First-principles data

- Ir(C2H4)2(acetylacetonato) complex on Ir(111) pre-dosed with 23.0 B per nm², 1.61 nm² cell, acac: acetylacetonate: rev-vdW-DF2 (remark: the layer has a lower arrangement that the search missed; the search may have missed a lower arrangement of the layer) d(Ir_ads–B_surf), shortest 2.15 Å, d(C_ads–B_surf), shortest 1.67 Å, maximum Ir–C bond distance in the adsorbate 2.18 Å, maximum C–C bond distance in the adsorbate 1.50 Å, maximum Ir–O bond distance in the adsorbate 2.35 Å, maximum C–O bond distance in the adsorbate 1.25 Å